Crystal & Case & Method & Remark & C_Q(¹⁷O) [MHz] \\
\hline
a-In–Ga–Zn–O with cation ratio In:Ga:Zn = 2:2:1 & O atom (bonded to 1 In, 1 Ga and 1 Zn at 1.87 to 2.02 Å), no defects, quench #4 & HSE06 on r2SCAN geometries & such values missed their lab check; a learned potential made the glass & 5.59 \\